Compound; Case; Theory; Remark; Hf 4f7/2 CLS relative to the substrate component [eV]
hydroxyl-covered monoclinic HfO2(-111) with OH densities of 2.3 nm⁻² (terminal) and 2.3 nm⁻² (bridging); "surface Hf atom (bonded to 7 O; 1.9 Å below the surface's top heavy atom; one of 3 alike)"; PBEsol ΔSCF on r2SCAN+rVV10 geometries; "its lab check passed, but had no case like this; less sure for a transition metal in a compound"; -0.05